DFT results

MnZnSiO4 (No. 63) by r2SCAN+U → splitting between the top valence band and the next same-spin band 0.19 eV
C10H9ClN2O (P-1) by r2SCAN+rVV10 → NN H–N separation 1.05 Å, NN C–H separation 1.07 Å, NN C–O separation 1.25 Å, NN C–N separation 1.36 Å, distance between nearest carbon atoms 1.37 Å, distance between nearest nitrogen atoms 1.38 Å
lanthanum magnesium selenide (La6Mg23Se) (No. 225) by r²SCAN → Re(ε) at 633 nm -14, imaginary part of the relative permittivity at 633 nm 19
intermetallic Ca2Pt3InGa4 (No. 115) by r²SCAN → density of states at the Fermi level with spin-orbit coupling 0.42 per eV per atom
intermetallic TaRhIr2 (No. 123) by r²SCAN → elastic shear modulus 207 GPa, E-modulus 513 GPa, ν 0.24, mass per unit volume 18.9 g cm⁻³, bulk modulus B 330 GPa, universal anisotropy index (5G_V/G_R + K_V/K_R − 6) 0.28
lithium zirconium selenide (Li2ZrSe3) (No. 12) by r2SCAN + SOC → depth of the split-off band below the valence-band maximum 0.44 eV, magnitude of the valence-band spin splitting 0.00 meV, spin-splitting parameter α of the valence band 0.00 eV Å, conduction-band spin splitting 0.00 meV, CB spin-splitting coefficient α 0.00 eV Å
Ni6IrPd (P4/mmm) by r²SCAN → elastic stiffness C11 306 GPa, elastic stiffness C12 174 GPa, elastic stiffness C13 181 GPa, elastic stiffness C33 309 GPa, elastic stiffness C44 135 GPa, elastic stiffness C66 140 GPa
calcium tin selenide (Ca2SnSe4) (No. 62) by r2SCAN+rVV10 → band-gap shift per unit pressure -30.4 meV/GPa, computed bandgap volume deformation potential α_V 1.12 eV, computed volume deformation potential of the minimum direct band gap 0.27 eV, bulk modulus B 36.7 GPa
Cs2Cu3IrF12 (R-3m) by r2SCAN+U → energy separation between the spin-up and spin-down valence band maxima 0.29 eV, E_CBM(opposite spin) − E_CBM 1.48 eV
calcium bismuth hafnium oxide (Ca2BiHfO6) (No. 146) by r²SCAN → splitting between the top valence band and the next same-spin band 1.52 eV
C6H26As2Mn3N8S6 (No. 2) by r2SCAN+rVV10 → band-gap shift per unit pressure -123 meV/GPa, computed bandgap volume deformation potential α_V 2.58 eV, computed volume deformation potential of the minimum direct band gap 2.72 eV, volume dependence of the magnetic moment, ∂ln m/∂ln V 0.03, bulk modulus B 21.0 GPa
lead tin iodide (PbSn2I6) (No. 166), Sn-119 Moessbauer spectrometry by r2SCAN+rVV10 → Sn isomer shift relative to CaSnO3 or SnO2 4.06 mm/s, Mössbauer quadrupole splitting of tin -0.07 mm/s, V_zz at the Sn nucleus 0.84 ×10²¹ V/m², Sn quadrupolar asymmetry parameter η_Q 0.00
C12H10O2 (No. 2) by r2SCAN+rVV10 → average QTAIM charge of C 0.15 e, average QTAIM charge of H 0.06 e, average QTAIM charge of O -1.22 e
MgTiPt14 (P4/mmm) by r²SCAN → Ti 3d orbital occupancy per atom 2.7, mean energy of the filled titanium 3d states measured from the Fermi level -2.97 eV, Pt 5d orbital occupancy per atom 9.0, mean energy of the filled platinum 5d states measured from the Fermi level -3.44 eV
NaCo2(SO3)2(OH)·H2O (No. 2) by r2SCAN+U+rVV10 → net magnetic moment μ 0.0 Bohr magnetons per atom
intermetallic Mg8ZnGa2 (No. 12) by r²SCAN → bare Drude plasma energy 5.50 eV, lowest unscreened intraband plasma energy over electric-field directions 5.12 eV, energy of the lowest-lying plasmon 11.97 eV, LSPR quality factor −ε′/ε″ (λ = 633 nm) 0.69, α_s (opaque sample) 24 %, VLT (10 nm film) 12 %
CeMnCl6 (C2/m) by HSE → computed energy band gap 1.9 eV
Sr2Au3Sb (Fmmm) by r²SCAN → volume 27 Å³ per atom
In2GeI8 (No. 12) by r2SCAN+rVV10 → effective hole mass parallel to b 1.2 m0, hole mass 4° off [10−1] 1.5 m0, hole mass 29° off the ab-plane normal 1.7 m0
nickel copper zinc boride (Ni3Cu3Zn2B) (No. 189) by r²SCAN → elastic stiffness C11 236 GPa, elastic stiffness C12 142 GPa, elastic stiffness C13 137 GPa, elastic stiffness C33 202 GPa, elastic stiffness C44 85.4 GPa
C7H6N2O8 (No. 5) by r2SCAN+rVV10 → C 2p orbital occupancy per atom 2.4, occupied C 2p band center relative to the valence band maximum -5.19 eV, H 1s orbital occupancy per atom 0.5, occupied H 1s band center relative to the valence band maximum -6.86 eV, O 2p orbital occupancy per atom 4.5, occupied O 2p band center relative to the valence band maximum -3.78 eV
intermetallic Sc6Rh5Ga (No. 71) by r²SCAN → Re(ε) at 633 nm -4.7, imaginary part of the relative permittivity at 633 nm 7.9
intermetallic Sc2NiRu (No. 123) by r²SCAN → volume 16 Å³ per atom
intermetallic PaPu2Zn6 (No. 166) by r²SCAN → interband ε_2 at 0.5 eV 57, interband ε_2 at 0.75 eV 45, interband ε_2 at 1 eV 43, interband ε_2 at 1.25 eV 39, interband ε_2 at 1.5 eV 39, interband ε_2 at 2 eV 31